First-principles data

An O atom (bonded to 1 In and 2 Zn; 3.35 Å from the defect) at an O vacancy holding one H (charge +1; as H on metal; the missing O was bonded to 3 In; nearest metals In at 2.1 Å, In at 2.2 Å, In at 2.4 Å, In at 3.1 Å and In at 3.2 Å) in amorphous In-Ga-Zn oxide (In:Ga:Zn = 4:2:3) was studied in r²SCAN (remark: such values missed their lab check; a learned potential made the glass), where its oxygen-17 quadrupolar coupling C_Q equals 5.78 MHz and its asymmetry ηQ of the quadrupole coupling tensor equals 0.62. Within one-shot HSE06 on r2SCAN+rVV10 orbitals and geometries, a free-standing cubic (P-43m) HfO2(111) slab with 5 cation layers (2 × (O → 2 F) per face per cell, cell area 44 Å²) (remark: not checked against measurements; the film left that phase as it relaxed, and what it became depends on the search; the bare film was held to its symmetry) is found to have a substitution energy per O replaced with 2 F, relative to the clean slab, with HF as reactant and H2O as by-product (negative if exothermic) of -2.372 eV. Within PBEsol ΔSCF on r2SCAN+rVV10 geometries, a surface N atom (bonded to 3 Al, and to Ru of the adsorbate; level with the adsorbate-free surface's top heavy atom; one of 2 alike) beside intact adsorbed RuCp2 on bare AlN(10-10) (coverage 1.08 per nm²) (remark: its lab check passed, but had no case like this; partly dissociated, with a bond stretched by over 18%) is found to have a BE(N 1s) relative to E_vac of the surface prior to adsorption (single-line experimental calibration) of 401.09 eV and a ΔEB(N 1s) relative to the substrate line of -0.26 eV. Within r2SCAN + Landauer transport, the Σ43 (335)[1-10] symmetric tilt grain boundary in fluorite CoSi2 (remark: this method missed its lab check on pure metals' clean boundaries) is found to have a specific resistance of 3.04 fΩ m², a mean reflection coefficient for electrons of 71.3 % and an areal Landauer conductance of 0.2345 ×10¹⁵ S/m².